Within DFT (PBEsol), As substituting for Se (site 2 of 9) in a sheet of HfSn4SSe9 (1 in 18) (remark: doubtful) is found to have a total magnetization of the cell of 0.333 μ_B and a highest spin moment of any atom of 0.070 μ_B.

Li<sub>4</sub>NaNBr<sub>2</sub> in R-3m was studied in DFT (PBEsol), where its heat of formation equals -1.0 eV/atom.

Lithium on the silver site (LiAg) in Zn<sub>3</sub>AgBa<sub>2</sub> in Fmmm (1 in 4) was studied in HSE06 hybrid DFT (remark: doubtful: it includes the strain energy of another functional's geometry), where its substitution energy equals 0.5 eV.

Antimony on the phosphorus site (SbP) in Ag<sub>3</sub>PS<sub>4</sub> in Pmn2<sub>1</sub> (1 in 4) was studied in MACE-MPA-0 (machine-learned potential), where its substitution energy equals 0.7 eV.

Ba2SrV3O9 in P-3m1 was studied in r2SCAN meta-GGA, where its heat of formation equals -3.0 eV/atom.

Within BLYP, a (001) film of MgRuO4 (about 10 Å thick (on the ordered crystal's own axes), with Se for the outermost O) is found to have a calculated E<sub>g</sub> of 0.0 eV.

Sb substituting for Sn in SrIn2SnO6 in R3 (1 in 4) was studied in SevenNet-0 (machine-learned potential), where its substitution energy equals 0.7 eV.

Within rVV10, WTiMo2Te8 in P1 (remark: doubtful: it relaxed to a cell whose proportions differ from the given one's by over 8%) is found to have a density of states N(E) averaged over approximately E<sub>F</sub> ± 0.4 eV of 0.496 states/eV per atom.

Zn<sub>4</sub>Cd<sub>2</sub>S<sub>2</sub>TeSe<sub>3</sub> in Cm was studied in Stillinger-Weber (force field), where its cell volume per atom equals 24 Å3/atom.

Within HSE06 hybrid DFT, arsenic on the germanium site (AsGe) (next to 2 Ge and 2 Si) in ordered Si<sub>0.5</sub>Ge<sub>0.5</sub> in R3 (1 in 16) (remark: doubtful: it includes the strain energy of another functional's geometry) is found to have a substitution energy of 0.2 eV.

the (001) RhLaBN surface in P4/nmm (22.4 Å film) was studied in r2SCAN meta-GGA, where its mean nearest-neighbour distance equals 1.928 Å, its film thickness (nucleus to nucleus) equals 20.01 Å and its minimum distance between any two atoms equals 1.440 Å.

Within DFT (PBEsol), SrSbO<sub>2</sub>Cl in P2<sub>1</sub>/m (remark: without LO-TO splitting) is found to have a highest Γ-point phonon frequency of 638 cm-1.

Within DFT (PBEsol), TaTl<sub>2</sub>Cl<sub>6</sub> in P-3m1 is found to have a calculated E<sub>g</sub> of 0.0 eV.

Indium on the lead site (InPb) in PbB<sub>4</sub>O<sub>7</sub> in Pmn2<sub>1</sub> (1 in 4) was studied in r2SCAN+rVV10, where its substitution energy equals 1.3 eV.

the (100) SnCa<sub>2</sub>Te<sub>3</sub> surface in Immm (8.9 Å film) was studied in DFT-LDA, where its ionization potential equals 4.3 eV.

A neutral interstitial hydrogen atom (H<sub>i</sub>) in IrSc<sub>6</sub>O<sub>12</sub> in R-3 (38-atom cell) was studied in HSE06 hybrid DFT, where its max. displacement of host atoms equals 0.388 Å.